Crystal & System & Functional & Remark & Result \\
\hline
Lu+Ta co-substituted ZrO2 with the tetragonal P42/nmc structure (cation-site fractions: 6.25% Lu, 6.25% Ta) & stress-free, Zr28Lu2Ta2O64 SQS supercell, one configuration & PBEsol & the same calculation in r2SCAN+rVV10 missed its lab check & ε_r^S (static, mean) 58.1; lowest principal clamped static permittivity ε^S 21.7; intermediate principal static dielectric constant (strain-clamped) 63.5; largest eigenvalue of the static dielectric tensor at fixed strain 89.1 \\
RP Sr2TiO4 & film orientation: (001), biaxial strain: -1%, SG: I4/mmm, axes: ideal RP cell, a ≤ b, T: 0 K, single domain, constant strain & PBEsol & the same calculation in r2SCAN+rVV10 missed its lab check & Tr(ε_static)/3 47.1; out-of-plane static dielectric constant 21.2; static relative permittivity along the a axis 60.0; static relative permittivity along the b axis 60.0; c-axis static dielectric constant 21.2 \\
monoclinic (P21/c) ZrO2 with Al on 6.25% of the cation sites, Ga on 6.25% of the cation sites and compensating vacancies on 3.12% of the O sites & stress-free, one quasi-random Zr28Al2Ga2O62 cell & r2SCAN+rVV10 & - & ε_r^S (static, mean) 18.8; lowest principal clamped static permittivity ε^S 16.4; intermediate principal static dielectric constant (strain-clamped) 19.2; largest eigenvalue of the static dielectric tensor at fixed strain 20.8 \\
Ge-substituted HfO2 with the tetragonal P42/nmc structure and an Ge cation fraction of 25% & stress-free, Hf24Ge8O64 SQS supercell, one configuration & r2SCAN+rVV10 & this method missed its lab check; the tetragonal cell is distorted, and is tetragonal only on average; the cell is held, and may deform if free & ε_r^S (static, mean) 27.8; lowest principal clamped static permittivity ε^S 16.7; intermediate principal static dielectric constant (strain-clamped) 28.6; largest eigenvalue of the static dielectric tensor at fixed strain 38.1 \\
polar orthorhombic (Pca21) Hf0.5Zr0.5O2 with Sc on 6.25% of the cation sites and compensating vacancies on 1.56% of the O sites & (111) film at 0% biaxial strain, one quasi-random Hf15Zr15Sc2O63 cell & LDA & not checked against measurements & ε_r^S (static, mean) 22.7; out-of-plane static relative permittivity of the film, strain-clamped 22.4; direction-averaged optical permittivity 5.28; static dielectric tensor component ε_11 at fixed strain, with 1 along the long axis a 19.9; strain-clamped static dielectric constant ε_bb 24.2; κ along the polar axis c (static, fixed strain) 23.9 \\
perovskite phase of BaTiO3 & (001) film clamped to the lattice of SrRuO3, space group P4mm, pseudocubic axes a ≤ b, single domain at 0 K and fixed strain & r2SCAN+rVV10 with PBEsol's Born charges and ε∞ & this method missed its lab check; the cell is polar, so this may be a frozen ferroelectric's response & Tr(ε_static)/3 111; out-of-plane static dielectric constant 20.1; static relative permittivity along the a axis 156; static relative permittivity along the b axis 156; c-axis static dielectric constant 20.1 \\
HfO2 (polar orthorhombic Pca2₁) doped with Ca on 3.12% of the cation sublattice and charge-balanced by vacancies on 1.56% of O sites & (111) thin film under -2% biaxial strain, one quasirandom Hf31CaO63 supercell & r2SCAN+rVV10 & not checked against measurements & ε_r^S (static, mean) 20.0; out-of-plane static relative permittivity of the film, strain-clamped 21.7; direction-averaged optical permittivity 4.68; static dielectric tensor component ε_11 at fixed strain, with 1 along the long axis a 17.8; strain-clamped static dielectric constant ε_bb 20.9; κ along the polar axis c (static, fixed strain) 21.4 \\
Pca2₁ ZrO2 with 6.25% Y on cation sites and 3.12% F on anion sites & stress-free, Zr30Y2O62F2 SQS supercell, one configuration & PBEsol & - & ε_r^S (static, mean) 25.7; static dielectric tensor component ε_11 at fixed strain, with 1 along the long axis a 22.0; strain-clamped static dielectric constant ε_bb 27.9; κ along the polar axis c (static, fixed strain) 27.1 \\